Calculated properties

bare Mo(110) surface, reaction HfCp(OMe)3 → Hf(C5H5)(OMe)2* + OMe* (HfCp(OMe)3 = (cyclopentadienyl)trimethoxohafnium), surface cell area 1.12 nm² by optB88-vdW//r²SCAN+rVV10 (remark: not checked against measurements) → ΔE_rxn (separated reactants → adsorbed products, surface annealed) -3.16 eV
reaction Ru(acac)* + H* → Ru* + Hacac* on Ru(10-15), Hacac: acetylacetone (enol), acac: acetylacetonate by RPBE//rev-vdW-DF2 (remark: this method puts whole depositions too far uphill) → reaction energy for separately adsorbed reactants and products 0.41 eV
F-terminated amorphous SiO2 (4.1 F nm⁻²), reaction RuO4 → RuO4* (with its Ru=O added across a bond of the surface's Si, which opens), surface cell area 1.45 nm² by optB88-vdW//r²SCAN+rVV10 (remark: not checked against measurements; one patch of a glass that a learned potential made; the product is barely a minimum; the slab has a lower form) → final-state energy with products adsorbed, relative to reactants at infinite separation 0.48 eV